Simulation summary

r²SCAN broken-symmetry total energies run on singly negative NV centre in zinc-blende SiC with a lattice strain of (+2, +2, +2)% and a nuclear spin bath of 2.7% ¹³C and 2% ²⁹Si finished: singlet–triplet splitting E(singlet) − E(triplet) = 0.19 eV
r²SCAN with broken-symmetry determinants run on NV⁻ defect with three side tin atoms in cubic SiC strained by (−1, −1, +2)% finished: singlet–triplet splitting E(singlet) − E(triplet) = 0.21 eV
r²SCAN energies of spin-polarised determinants run on NV⁻ in (−1.5, −1.5, 0)%-strained diamond with a back-site germanium impurity finished: singlet–triplet splitting E(singlet) − E(triplet) = 0.22 eV